Calculated properties

Crystal & Symmetry & System & Method & Result \\
\hline
Zn$_2$Cd$_4$Se$_2$Te$_3$S & P1, no. 1 & -1% biaxial strain in the (100) plane & HSE06 & theoretical smallest direct gap 1.615 eV; strain energy E$_s$ 1.672 meV/atom; average in-plane normal stress (+ tensile, − compressive) -0.933 GPa \\
InVAsF$_6$ & P3, no. 143 & - & LDA & maximum local spin moment 2.989 μ_B \\